Computed values

a-InGaZnO₄, O atom (bonded to 3 In and 1 Zn; 3.91 Å from the defect) at interstitial H (charge -1; as H on metal; nearest metals Ga at 1.6 Å, Zn at 1.8 Å, Zn at 2.9 Å, Zn at 3.2 Å and Zn at 3.3 Å) by r2SCAN (remark: such values missed their lab check; a learned potential made the glass; the structure isn't a minimum in HSE06; usually not the lowest form at this charge) => quadrupole coupling C_Q of ¹⁷O 3.28 MHz, field-gradient asymmetry η 0.21